Calculated properties

DFT-PBEsol run on Ti₃RePd₂ (P4/mmm, No. 123) finished: lowest zone-center optical phonon frequency (negative if imaginary) = 82.03 1/cm